Sc3Ga2AlN6 (space group Cm), at 16 GPa; DFT-r2SCAN; hole effective mass (harmonic mean over directions) 0.589 m0
Bi3 N8 V3 (space group Pm), uniaxially strained by +2.4% along [100]; DFT-PBE; hole effective mass (harmonic mean over directions) 0.744 m0; strain energy 1.245 meV per atom; uniaxial stress σ (positive in tension) 1.094 GPa
Au1 Rb1 Se1 (space group Cmcm); DFT-r2SCAN; hole effective mass (harmonic mean over directions) 0.805 m0
Cl1 La1 Te1 (space group P4/nmm), uniaxially strained by -3.6% along [110]; SCAN; hole effective mass (harmonic mean over directions) 0.404 m0; strain energy 12.64 meV per atom; uniaxial stress σ (positive in tension) -4.038 GPa
Mo2 O11 Ta2 (space group R3̄m), uniaxially strained by +2.25% along [112̄0]; DFT (LDA) (remark: doubtful); hole effective mass (harmonic mean over directions) 2.165 m0
ordered W₀.₅Mo₀.₅O₃ (space group Pmn2₁), +2% equibiaxial strain in (010), other strain components zero; rev-vdW-DF2; hole effective mass (harmonic mean over directions) 2.029 m0; strain energy 8.914 meV per atom; mean in-plane normal stress in the tension-positive convention 5.683 GPa
Mg2Zn3O5 (space group Imm2), -3% uniaxial strain along [100]; DFT-PBE (remark: doubtful); hole effective mass (harmonic mean over directions) 0.775 m0
Al2 La1 O6 Y1 (space group I4̄2m); DFT-PBEsol (remark: doubtful); hole effective mass (harmonic mean over directions) 1.082 m0
Ag3 As1 Se3 (space group R3c), +0.75% equibiaxial strain in (0001); mBJ; hole effective mass (harmonic mean over directions) 0.387 m0
Ba1 Hf1 O9 Si3 (space group P6̄c2), +1.6% equibiaxial strain in (0001), other strain components zero; DFT-PBEsol (remark: doubtful); hole effective mass (harmonic mean over directions) 2.890 m0
SnS, sheet; GLLB-SC (remark: doubtful); hole effective mass (harmonic mean over directions) 0.181 m0
Ge2 Hf1 N8 Si3 (space group C2); DFT-r2SCAN (remark: doubtful); hole effective mass (harmonic mean over directions) 1.582 m0
rutile HfO₂ (space group P4₂/mnm); PBEsol+U; hole effective mass (harmonic mean over directions) 1.957 m0
ordered AgNaCl₁.₅Br₀.₅ (space group Pmm2); DFT-PBE; hole effective mass (harmonic mean over directions) 1.983 m0
As1 Mg2 Rb1 Se1 (space group I4̄m2); DFT-r2SCAN (remark: doubtful); hole effective mass (harmonic mean over directions) 0.973 m0
Br2 Cd3 Cl2 F2 (space group Fmmm), uniaxially strained by -0.5% along [001]; DFT-PBE (remark: doubtful); hole effective mass (harmonic mean over directions) 2.977 m0
Ca1 Hf2 O6 Pb1 (space group Pmm2); DFT-PBEsol (remark: doubtful); hole effective mass (harmonic mean over directions) 2.164 m0
Ga1 O4 V1 (space group Cmmm); DFT-PBEsol; hole effective mass (harmonic mean over directions) 1.785 m0; G_Hill 92.20 GPa; modulus of elasticity (Hill average) 239.9 GPa
delafossite AuAlO₂ (space group R3̄m); PBEsol+U+D3 (remark: doubtful); hole effective mass (harmonic mean over directions) 0.415 m0
ordered W₀.₅Mo₀.₅S₀.₅Se₁.₅ (space group P3m1); PBE+D3(BJ); hole effective mass (harmonic mean over directions) 0.845 m0
Ba1 O6 Pb1 Sn2 (space group P4/mmm), using the BaPbTi₂O₆ cell parameters; DFT-r2SCAN (remark: doubtful); hole effective mass (harmonic mean over directions) 0.924 m0
ordered Sc₀.₅Ga₀.₅N (space group P3m1); DFT-PBEsol; hole effective mass (harmonic mean over directions) 2.378 m0
MgCo2O4 (space group Pmmn), -3.6% biaxial strain in the (100) plane; r²SCAN+rVV10 (remark: doubtful); hole effective mass (harmonic mean over directions) 3.111 m0
soda niter (NaNO₃), +0.75% equibiaxial strain in (112̄0); DFT (LDA) (remark: doubtful); hole effective mass (harmonic mean over directions) 6.632 m0
wurtzite CdS (space group P63mc); PW91; hole effective mass (harmonic mean over directions) 0.336 m0 [expt.: hole mass 0.8 m_e (300 K)]
ordered Ga₀.₇₅Al₀.₂₅Sb₀.₂₅P₀.₂₅As₀.₅ (space group Pm), +1.5% equibiaxial strain in (001); DFT-PBEsol (remark: doubtful); hole effective mass (harmonic mean over directions) 0.285 m0
La1 O3 Sc1 (space group R3c); DFT-PBEsol; hole effective mass (harmonic mean over directions) 1.070 m0
ordered In₀.₇₅Ga₀.₂₅Se₀.₇₅S₀.₂₅, 2D sheet, +0.75% equibiaxial in-plane strain; DFT-PBEsol (remark: doubtful); hole effective mass (harmonic mean over directions) 6.021 m0
H4 Mg3 O5 (space group P3̄m1), uniaxial ε_[11̄00] = +2%, ε⊥ = 0; rev-vdW-DF2; hole effective mass (harmonic mean over directions) 1.353 m0; strain energy 1.556 meV per atom; uniaxial stress σ (positive in tension) 3.531 GPa
As1 B2 N1 (space group Pmm2); rev-vdW-DF2 (remark: doubtful); hole effective mass (harmonic mean over directions) 0.409 m0
Ge1 Na2 O3 (space group Cmc2₁), at a pressure of 15 GPa; DFT (LDA); hole effective mass (harmonic mean over directions) 2.621 m0
ordered Ga₀.₅Al₀.₅N (space group P3m1), -0.5% equibiaxial strain in (0001); DFT-PBE; hole effective mass (harmonic mean over directions) 0.613 m0